Calculated properties

gallium mononitride, $\mathrm{B_{Ga}}$–$\mathrm{Li_{Ga}}$ complex, charge -1, spin 1/2, about C1 symmetry, nucleus: Ga with 4 N at 1.93 to 2.00 Å, 4.38 Å from the atom with the most spin
functional: PBEsol on HSE06 geometries
quadrupole coupling eQVzz/h of ⁶⁹Ga: 8.76 MHz
net spin on the atom (in its Voronoi cell): 0.013 electrons

beta-gallium sesquioxide [#12], $\mathrm{Be_{Ga}}$–$\mathrm{Ca_{Ga}}$ complex, charge -1, spin 1/2, on the Ga site with 4 O at a mean 1.84 Å and the Ga site with 6 O at a mean 2.00 Å, about C1 symmetry, nucleus: Ga with 6 O at 1.92 to 2.08 Å, 4.0 Å from the atom with the most spin
functional: DFT-HSE06
quadrupole coupling eQVzz/h of ⁶⁹Ga: 10.4 MHz
field-gradient asymmetry η: 0.17
net spin on the atom (in its Voronoi cell): 0.000 electrons
net s spin on the atom (in its PAW sphere): -0.001 electrons
net d spin on the atom (in its PAW sphere): 0.001 electrons

InGaZnO4 [P2/m], substitutional Tc on the Ga site, Ga and Zn ordered in rows, charge 0, spin 2, about Cs symmetry, nucleus: Ga with 5 O at 1.91 to 2.02 Å, 3.15 Å from the atom with the most spin
functional: DD-PBE0 on HSE06 geometries
quadrupole coupling eQVzz/h of ⁶⁹Ga: 14.4 MHz
net spin on the atom (in its Voronoi cell): 0.006 electrons